At the DFT (PBEsol) level, a neutral vanadium-on-Se antisite in a sheet of VSe₂ (calculated in a cell of 36 atoms) (remark: doubtful) shows a work function of 5.33 eV.

According to HSE06+D3(BJ), a sheet of IrNi3Se8 (space group P-3m1) (3 layers) has a work function of 5.41 eV.

At the DFT (PBEsol) level, a (110) surface slab of TiTe₄ (ca. 14 Å thick, outermost tellurium exchanged for sulfur) shows a work function of 4.78 eV.

According to hybrid DFT (HSE06), the Ni₂PtCo₃ (112̄0) surface (space group P3m1, no. 156) (t_film = 5.1 Å) (remark: doubtful: the run may have ended in a false, metastable or unconverged electronic or spin state) has a work function of 4.34 eV.